{"formula": "elementary step CO2* + * → CO* + O* on Ni2Al3(10-11) with Al termination", "xc": "RPBE//rev-vdW-DF2", "forward barrier Ea,fwd, referenced to the adsorbed reactant [eV]": 0.76, "transition-state energy referenced to the vapour-phase reactant [eV]": -0.44}
{"formula": "reaction Ru(C6H6)(chd)* → Ru(cyclo[CH2CHCHCHCHCH])(C6H6)* + H* on Al-terminated RuAl(100) precovered with 22.3 Ru per nm²", "case": "1.61 nm² cell, chd: 1,3-cyclohexadiene", "xc": "r²SCAN+rVV10//rev-vdW-DF2", "remark": "the same calculation in rev-vdW-DF2 missed its lab check on clean surfaces' barriers; the surface itself rearranges; may include the slab's own magnetism; an adsorbate's ring lies on the surface, and has nearly left its metal; it may split as it lands; the barrier may be far too high, as the path may not begin at the reactant's lowest pose; the saddle has no imaginary mode on a rigid slab; the program warned about an electronic state; the search may have missed a lower arrangement of the layer; DFT didn't follow the whole path", "forward barrier Ea,fwd, referenced to the adsorbed reactant [eV]": 1.39}
{"formula": "dissociation of adsorbed Ni(CH2CHCH2)2 into adsorbed Ni(CH2CHCH2)(CH2CHCH) and H on C2H5-precovered Al/Ni-terminated NiAl(110) (5.3 C2H5/nm²)", "case": "0.94 nm² cell", "xc": "rev-vdW-DF2", "remark": "this method missed its lab check on clean surfaces' barriers; the layer has a lower arrangement that the search missed; the layer rearranges into a higher form than its reference, and a lower one may exist", "forward barrier Ea,fwd, referenced to the adsorbed reactant [eV]": 1.67, "transition-state energy referenced to the vapour-phase reactant [eV]": 1.20}
{"formula": "the reaction Hf(NH2)F2* → HfF2* + NH2* on Hf/N-terminated HfN(100)", "xc": "RPBE//rev-vdW-DF2", "forward barrier Ea,fwd, referenced to the adsorbed reactant [eV]": 1.26}
{"formula": "surface reaction HCOOH(ads) → HCO(ads) + OH(ads) on CH2CHCH2-covered Ru(0001) (2.9 CH2CHCH2 per nm²)", "case": "1.02 nm² cell", "xc": "optB88-vdW//rev-vdW-DF2", "remark": "the same calculation in rev-vdW-DF2 missed its lab check on clean surfaces' barriers", "forward barrier Ea,fwd, referenced to the adsorbed reactant [eV]": 0.12, "ΔEa,app (covered − clean), with gas-phase reference states [eV]": -0.17}
{"formula": "the reaction Rh(Me-amd)(CO)2* → Rh(CO)2* + Me-amd* on Rh(111) precovered with 5.7 NH per nm²", "case": "1.57 nm² cell, Me-amd: N,N'-dimethylacetamidinate", "xc": "r²SCAN+rVV10//rev-vdW-DF2", "remark": "the same calculation in rev-vdW-DF2 missed its lab check on clean surfaces' barriers; the barrier may be too high, as the path starts above the reactants' lowest state; the slab's lower magnetic state isn't used", "forward barrier Ea,fwd, referenced to the adsorbed reactant [eV]": 0.38, "transition-state energy referenced to the vapour-phase reactant [eV]": -2.48}
{"formula": "dissociation of adsorbed HCOOH into adsorbed HCOO and H on Ir(100)", "xc": "r²SCAN+rVV10//rev-vdW-DF2", "remark": "the same calculation in rev-vdW-DF2 missed its lab check", "forward barrier Ea,fwd, referenced to the adsorbed reactant [eV]": 0.35, "transition-state energy referenced to the vapour-phase reactant [eV]": -0.70}
{"formula": "reaction Cu(CH3C(O)CHC(CH2)O)(acac)* → Cu(acac)* + CH3C(O)CHC(CH2)O* on Al/Cu-terminated η2-CuAl(001) (axes b < c < a)", "case": "acac: acetylacetonate", "xc": "optB88-vdW//rev-vdW-DF2", "remark": "the same calculation in rev-vdW-DF2 missed its lab check", "forward barrier Ea,fwd, referenced to the adsorbed reactant [eV]": 1.28}
{"formula": "elementary step Al(CH3)2Cl* → Al(CH3)Cl* + CH3* on the Al/Ir termination of IrAl(110) in the presence of 15.6 preadsorbed Ir atoms/nm²", "case": "1.02 nm² cell", "xc": "RPBE//rev-vdW-DF2", "remark": "a bond is so stretched that an adsorbate may be little more than its pieces; an adsorbed state may be short-lived; it may split as it lands; further bonds break past the saddle", "forward barrier Ea,fwd, referenced to the adsorbed reactant [eV]": 0.05}
{"formula": "elementary step *SiCl2F2 → *SiCl2F + *F on the Ni/Si-terminated (010) facet of NiSi in the cell setting with b < a < c", "xc": "r²SCAN+rVV10//rev-vdW-DF2", "remark": "the same calculation in rev-vdW-DF2 missed its lab check; the path may rise further; only an estimate, as no saddle converged", "forward barrier Ea,fwd, referenced to the adsorbed reactant [eV]": 0.82, "transition-state energy referenced to the vapour-phase reactant [eV]": 0.43}
{"formula": "CoCl2(a) → CoCl(a) + Cl(a) on Si-terminated CoSi2(111) predosed to a coverage of 5.4 Co atoms/nm²", "case": "1.12 nm² cell", "xc": "optB88-vdW//rev-vdW-DF2", "remark": "the same calculation in rev-vdW-DF2 missed its lab check on clean surfaces' barriers", "forward barrier Ea,fwd, referenced to the adsorbed reactant [eV]": 0.44, "reverse activation barrier from the separately adsorbed products [eV]": 0.27, "transition-state energy referenced to the vapour-phase reactant [eV]": -3.39, "ΔEa,app (covered − clean), with gas-phase reference states [eV]": -0.28}
{"formula": "the reaction SiH3CH3* → CH3* + SiH3* on Si-terminated NbSi2(10-12) precovered with 9.1 Cl per nm²", "case": "1.53 nm² cell", "xc": "rev-vdW-DF2", "remark": "this method missed its lab check on clean surfaces' barriers; the surface itself rearranges; an adsorbed state may be short-lived; the layer has a lower arrangement that the search missed; the layer rearranges into a lower form than its reference; the search may have missed a lower arrangement of the layer; may include a further rebuilding of the surface; only an estimate, as no saddle converged", "forward barrier Ea,fwd, referenced to the adsorbed reactant [eV]": 1.42}
{"formula": "the reaction Si2H6* → 2 SiH3* on Si-terminated tetragonal MoSi2(112) precovered with 16.9 F per nm²", "case": "1.24 nm² cell", "xc": "RPBE//rev-vdW-DF2", "remark": "the surface itself rearranges; the layer has a lower arrangement that the search missed; the layer rearranges into a higher form than its reference, and a lower one may exist; may include a further rebuilding of the surface; only an estimate, as no saddle converged; the reactant is unbound in this method, so this means little", "forward barrier Ea,fwd, referenced to the adsorbed reactant [eV]": 4.13}
{"formula": "the reaction H2* → 2 H* on Mo(321) precovered with 10.8 O per nm²", "case": "1.11 nm² cell", "xc": "rev-vdW-DF2", "remark": "this method missed its lab check on clean surfaces' barriers", "forward barrier Ea,fwd, referenced to the adsorbed reactant [eV]": 0.20}
{"formula": "reaction NiCp(NO)* → Ni(NO)* + (Cp)* on Ni-terminated δ-Ni2Si(100) (axes b < a < c) precovered with 7.6 H per nm²", "case": "1.05 nm² cell", "xc": "optB88-vdW//rev-vdW-DF2", "remark": "the same calculation in rev-vdW-DF2 missed its lab check on clean surfaces' barriers; the layer rearranges into a higher form than its reference, and a lower one may exist; the barrier may be too high, as the path starts above the reactants' lowest state", "forward barrier Ea,fwd, referenced to the adsorbed reactant [eV]": 1.58}
{"formula": "reaction Co(iPr-amd)2* → Co(CH3CH(CH2)NC(CH3)NCH(CH3)CH3)(iPr-amd)* + H* on Co/Si-terminated CoSi(100) precovered with 14.1 Si per nm²", "case": "1.56 nm² cell, iPr-amd: N,N'-diisopropylacetamidinate", "xc": "rev-vdW-DF2", "remark": "this method missed its lab check on clean surfaces' barriers; the surface itself rearranges; DFT didn't follow the whole path", "forward barrier Ea,fwd, referenced to the adsorbed reactant [eV]": 2.10, "transition-state energy referenced to the vapour-phase reactant [eV]": -0.16}
{"formula": "reaction Cu(acac)2* → Cu(acac)* + acac* on Al-terminated θ-CuAl2(001)", "case": "acac: acetylacetonate", "xc": "optB88-vdW//rev-vdW-DF2", "remark": "the same calculation in rev-vdW-DF2 missed its lab check; the surface itself rearranges; the saddle has no imaginary mode on a rigid slab; it probably has a faster way to split; an earlier saddle may be higher", "forward barrier Ea,fwd, referenced to the adsorbed reactant [eV]": 0.45}
{"formula": "elementary step CH2CHC* + * → CHCHC* + H* on Mo5Si3(110) with Si termination", "xc": "rev-vdW-DF2", "remark": "this method missed its lab check", "forward barrier Ea,fwd, referenced to the adsorbed reactant [eV]": 1.37}
{"formula": "reaction SiHCl3* → SiCl3* + H* on Si-terminated tetragonal WSi2(112) precovered with 4.8 CH3 per nm²", "case": "1.24 nm² cell", "xc": "r²SCAN+rVV10//rev-vdW-DF2", "remark": "the same calculation in rev-vdW-DF2 missed its lab check on clean surfaces' barriers; the layer rearranges into a higher form than its reference, and a lower one may exist", "forward barrier Ea,fwd, referenced to the adsorbed reactant [eV]": 1.66, "transition-state energy referenced to the vapour-phase reactant [eV]": 1.36}
{"formula": "step cyclo[C(CH3)(SiI3)CHCHCHCH]* → (C5H4CH3)* + SiI3* on Si-terminated ZrSi2(021) (axes c < a < b)", "xc": "rev-vdW-DF2", "remark": "this method missed its lab check", "forward barrier Ea,fwd, referenced to the adsorbed reactant [eV]": 0.98, "transition-state energy referenced to the vapour-phase reactant [eV]": -0.28}
{"formula": "reaction AlH3(N(CH3)3)* → AlH2(N(CH3)3)* + H* on Al-terminated Al3Ti(110) precovered with 17.1 Al per nm²", "case": "1.4 nm² cell", "xc": "rev-vdW-DF2", "remark": "this method missed its lab check on clean surfaces' barriers; the saddle has no imaginary mode on a rigid slab", "forward barrier Ea,fwd, referenced to the adsorbed reactant [eV]": 0.25, "transition-state energy referenced to the vapour-phase reactant [eV]": -0.66, "ΔEa,app (covered − clean), with gas-phase reference states [eV]": 0.74}
{"formula": "AlH2Br* dissociation to AlHBr* + H* on the (110) face of Al-terminated D0₂₃ (ZrAl3-type) ZrAl3", "xc": "r²SCAN+rVV10//rev-vdW-DF2", "remark": "the same calculation in rev-vdW-DF2 missed its lab check", "forward barrier Ea,fwd, referenced to the adsorbed reactant [eV]": 0.42, "transition-state energy referenced to the vapour-phase reactant [eV]": -2.04}
{"formula": "the reaction Ta(CH3)3Cl2* → Ta(CH3)2Cl2* + CH3* on Si-terminated TaSi2(10-12) precovered with 13.8 H per nm²", "case": "1.53 nm² cell", "xc": "rev-vdW-DF2", "remark": "this method missed its lab check on clean surfaces' barriers; the surface itself rearranges", "forward barrier Ea,fwd, referenced to the adsorbed reactant [eV]": 0.93, "transition-state energy referenced to the vapour-phase reactant [eV]": 0.34}